Calculated properties

isolated He atom on unsupported monolayer MoSe2 (1H phase) with one upper-surface Se vacancy, at the saddle point for passage through the sheet / HSE06-D3(BJ) on r2SCAN+rVV10 geometries / size of the largest atomic moment that opposes the main one (in its PAW sphere): 0.64 μB / size of the largest atomic moment (in its PAW sphere): 0.85 μB / theoretical gap between the filled and empty levels at Γ (in a periodic sheet of 80 atoms): 1.05 eV
non-crystalline In–Ga–Zn oxide with [In]:[Ga]:[Zn] = 1:1:4, Zn atom (neighbours O at 2.01, 2.05 and 2.13 Å; H at 1.64 Å; nearest metal Zn at 2.79 Å; 1.64 Å from the defect) at an O vacancy with one H 2.3 Å away (charge 0; as H on metal; the missing O was bonded to 1 In and 3 Zn; the metals nearest to the vacant site are Zn at 1.7 Å, Zn at 1.8 Å, Zn at 1.8 Å, In at 2.3 Å and Ga at 3.6 Å) / DFT-r2SCAN (remark: not checked against measurements; a learned potential made the glass; it may ionize in a larger cell; the isotropic part lacks core polarization; this form is never the stable one in HSE06) / isotropic ⁶⁷Zn hyperfine coupling: -21.7 MHz / principal ⁶⁷Zn hyperfine value (smallest in size): -15.7 MHz / principal ⁶⁷Zn hyperfine value (middle in size): -22.3 MHz / principal ⁶⁷Zn hyperfine value (largest in size): -27.2 MHz